First-principles data

compound	system	functional	remark	¹¹⁵In C_Q [MHz]
a-InGaZnO$_{4}$ cooled at a rate of 270 × 10¹² K/s	In atom (bonded to 5 O at 2.05 to 2.24 Å), melt-quench model no. 1, without defects	r²SCAN with semicore states	such values missed their lab check, which had only other elements; a learned potential made the glass	389